MoO3-II, fluorine-on-oxygen substitution (site 2 of 3), 1-in-24 replacement by rVV10 => substitution energy -0.49 eV
MgZnGeO4 (C2/m) by SCAN (remark: doubtful: it includes the strain energy of another functional's geometry) => formation energy from the elements -2.10 eV/atom
TiIrSi2 (P2_1/m) by PBEsol => cell volume per atom 14.0 Å3/atom
LaAuAl3 (I4mm), neutral aluminum-on-gold antisite, supercell size: 25 atoms, reference: pure elements by PBEsol => E_form 1.38 eV
GaAl2PAs2 (Imm2), (010) face, 18.0 Å slab by HSE06@PBE => computed E_gap 1.69 eV
NbVMoO8 (Cm), fluorine-on-oxygen substitution (site 5 of 8), 6.25% F-doped by r2SCAN => computed largest gap near EF 1.606 eV, computed HOMO-LUMO energy gap ΔEHL 0.587 eV
Mg2Cd6Se4Te3S (Cm) by PBEsol => avg. distance from Te to its 4 NNs 2.760 Å, avg. distance from S to its 4 NNs 2.535 Å
WNbS2Se2 (P3m1), Bi substituting for Se (next to 3 Nb), 25% Bi by PBE+D3(BJ) => near-Fermi-level density of states (DOS, window half-width ≈ 0.4 eV) 0.314 states/eV per atom